We ran B3LYP-D4/C-PCM on the second transition state in the aqueous cleavage of the Si-O bond of Si(OH)3-OB(OH)3⁻ (a cluster model of borosilicate glass) by water (3 further explicit waters, in pure water, associative path; at this point: 2 H transfers) and found that its distance between the central Si and the leaving O is 1.770 angstrom and its magnitude of the unstable-mode frequency is 712 cm-1.
We ran B3LYP-D4/C-PCM on the fourth transition state in the aqueous cleavage of the Si-O bond of SiF3-OSi(OH)2F (a cluster model of SiO2) by HF2⁻ (3 further explicit waters, etchant at 1 mol/L, associative path; at this point: Si-O breaks) and found that its distance between the central Si and the leaving O is 2.982 angstrom and its magnitude of the unstable-mode frequency is 51 cm-1.
We ran B3LYP-D4/C-PCM on the intermediate in the aqueous cleavage of the Si-O bond of Si(C2H5)(OH)2-OSiH3 (a cluster model of a low-k film or a silane's monolayer) by F⁻ (3 further explicit waters, etchant at 1 mol/L, associative path; at this point: adduct) and found that its distance between the central Si and the leaving O is 1.734 angstrom, its Si-F bond length (entering group) is 1.852 angstrom and its entering group–reaction centre–leaving group bond angle is 171 °.
When the first transition state in the aqueous cleavage of the Si-O bond of Si(OH)3-OTi(OH)3 (a cluster model of a silicate of Ti) by acid hydrolysis with H3O⁺ (3 further explicit waters, etchant at 1 mol/L, associative path; at this point: Si-O forms) is calculated with B3LYP-D4/C-PCM, the distance between the central Si and the leaving O is 1.641 angstrom, the magnitude of the unstable-mode frequency is 146 cm-1, the internuclear distance of the nascent Si–O bond is 2.261 angstrom and the attack angle relative to the bond to the leaving group is 84 °.
We ran B3LYP-D4/C-PCM on the third transition state in the aqueous cleavage of the Si-O bond of Si(OH)3-OZr(OH)3 (a cluster model of a silicate of Zr) by HF2⁻ (3 further explicit waters, etchant at 1 mol/L, associative path; at this point: Si-O breaks) and found that its distance between the central Si and the leaving O is 2.273 angstrom and its magnitude of the unstable-mode frequency is 158 cm-1.
We ran B3LYP-D4/C-PCM on the fourth intermediate in the aqueous cleavage of the Si-O bond of SiF3-OSi(OH)3 (a cluster model of SiO2) by water (helped by NH3) (3 further explicit waters, etchant at 1 mol/L, associative path; at this point: adduct) and found that its distance between the central Si and the leaving O is 2.005 angstrom.
When the first transition state in the aqueous cleavage of the Si-O bond of Si(OH)-O at a corner of the cage Si4O6, whose other corners bear H (a cluster model of SiO2) by F⁻ (3 further explicit waters, etchant at 1 mol/L, associative path; at this point: Si-F forms) is calculated with B3LYP-D4/C-PCM, the distance between the central Si and the leaving O is 1.660 angstrom, the magnitude of the unstable-mode frequency is 157 cm-1, the internuclear distance of the nascent Si–F bond is 2.416 angstrom and the attack angle relative to the bond to the leaving group is 81 °.
When TS2 (Si–O hydrolysis assisted by NH3, SiO2 model cluster Si(OH)3-OSiH3, aqueous phase) (3 further explicit waters, etchant at 1 mol/L, associative path; at this point: Si-O breaks) is calculated with B3LYP-D4/C-PCM, the distance between the central Si and the leaving O is 2.301 angstrom and the magnitude of the unstable-mode frequency is 197 cm-1.
When the fourth transition state in the aqueous cleavage of the Si-O bond of Si(OH)3-OGa(OH)2(H2O) (a cluster model of a silicate of Ga) by water (helped by H3PO4) (3 further explicit waters, etchant at 1 mol/L, associative path; at this point: Si-O breaks) is calculated with B3LYP-D4/C-PCM, the distance between the central Si and the leaving O is 2.300 angstrom and the magnitude of the unstable-mode frequency is 151 cm-1.
When the second intermediate in the aqueous cleavage of the Si-O bond of SiF3-OSi(OH)3 (a cluster model of SiO2) by F⁻ with NH4⁺ (3 further explicit waters, etchant at 1 mol/L, its parts already together, associative path; at this point: adduct) is calculated with B3LYP-D4/C-PCM, the distance between the central Si and the leaving O is 1.712 angstrom.
We ran ωB97X-D3(BJ) on the gas-phase protolysis SiHCl3 + CH3OH → SiHCl2OCH3 + HCl and found that its d(Si–O) of the new bond in the first product is 1.62 angstrom, its Si-O Mayer BO (bond formed, product 1) is 1.26, its Hirshfeld charge of Si in the first product is 0.41 e, its length of the newly formed H–Cl bond in the second product is 1.28 angstrom and its Mayer bond order (MBO) of the newly formed H–Cl bond in the second product is 0.99.
When the second transition state in the aqueous cleavage of the Si-O bond of Si(CH3)(OH)2-OSiH3 (a cluster model of a low-k organosilicate) by acid hydrolysis with H3O⁺ (3 further explicit waters, etchant at 1 mol/L, associative path; at this point: Si-O breaks and H transfer) is calculated with B3LYP-D4/C-PCM, the distance between the central Si and the leaving O is 2.107 angstrom and the magnitude of the unstable-mode frequency is 503 cm-1.
When the third transition state in the aqueous cleavage of the Si-O bond of SiF3-OPO(OH)2 (a cluster model of phosphosilicate glass) by HF2⁻ (3 further explicit waters, etchant at 1 mol/L, associative path; at this point: Si-F forms and 3 H transfers) is calculated with B3LYP-D4/C-PCM, the distance between the central Si and the leaving O is 1.747 angstrom, the magnitude of the unstable-mode frequency is 111 cm-1, the internuclear distance of the nascent Si–F bond is 2.658 angstrom and the attack angle relative to the bond to the leaving group is 81 °.
When the second intermediate in the aqueous cleavage of the Si-O bond of Si(OH)F2-OSiH3 (a cluster model of SiO2) by HF2⁻ (4 further explicit waters, etchant at 1 mol/L, associative path; at this point: adduct) is calculated with B3LYP-D4/C-PCM, the distance between the central Si and the leaving O is 1.793 angstrom.
When the gas-phase reaction SiCl(CH3)3 + Si(OH)2(OSiH3)2 → Si(CH3)3(OSi(OH)(OSiH3)2) + HCl (second reactant: a molecular model of a geminal silanol; surface modeled: silica) is calculated with ωB97X-D3(BJ), the d(Si–O) of the new bond in the first product is 1.67 angstrom, the Si-O Mayer BO (bond formed, product 1) is 1.02, the partial charge on the reaction-site silicon of the first product (Hirshfeld) is 0.46 e, the length of the newly formed H–Cl bond in the second product is 1.28 angstrom and the Mayer bond order (MBO) of the newly formed H–Cl bond in the second product is 0.99.
When the second transition state in the aqueous cleavage of the Si-O bond of Si(OSiH3)2Cl-OSiH3 (a cluster model of SiO2) by water (helped by H3PO4) (3 further explicit waters, etchant at 1 mol/L, associative path; at this point: H transfer) is calculated with B3LYP-D4/C-PCM, the distance between the central Si and the leaving O is 1.706 angstrom and the magnitude of the unstable-mode frequency is 490 cm-1.